{"compound": "germanium dangling bond with two Si back-bonds and one Ge back-bond near the SiO2/Si0.5Ge0.5(001) interface, Si0.5Ge0.5 relaxed", "system": "1.4 Å into the Si0.5Ge0.5 from interface 1, total charge 0, reaction: Ge• + HF → Ge-F + H", "method": "r2SCAN meta-GGA", "remark": "one path at one site in one model; the released atom ends up bonded, not free; only H's modes are counted; not checked against measurements", "forward-barrier shift from zero-point motion with hydrogen [eV]": -0.199, "change in forward barrier height due to zero-point energy, deuterated [eV]": -0.141, "zero-point energy correction to the reverse barrier for hydrogen [eV]": -0.106, "ΔE_ZPE,rev (D) [eV]": -0.075, "ZPE(final state) − ZPE(initial state), H isotope [eV]": -0.092, "reaction ZPE change, products minus reactants, with D [eV]": -0.065}